Within LAK on r²SCAN geometries, an H atom (neighbours Zn at 1.64 Å (which has 3 O), In at 2.06 Å (5 O); nearest O at 2.58 and 2.62 Å) at interstitial H (charge -1; as H on metal; nearest metals Zn at 1.6 Å, In at 2.1 Å, Ga at 2.3 Å, Ga at 2.9 Å and Ga at 3.0 Å) in amorphous InGaZnO4 (cooled at 270 K/ps) (remark: such values missed their lab check, which had only other elements; a learned potential made the glass; usually not the lowest form at this charge) is found to have a nuclear quadrupole coupling constant C_Q of ²H of 0.060 MHz and an EFG tensor asymmetry of 0.24.